crystal  system  method  mean bond length of N [Å]
magnesium- and zirconium-codoped wurtzite GaN, with 8.33% and 8.33% of cation sites occupied, respectively  (0001) film, -2% biaxial strain, one Ga40Mg4Zr4N48 SQS  r²SCAN+rVV10  1.947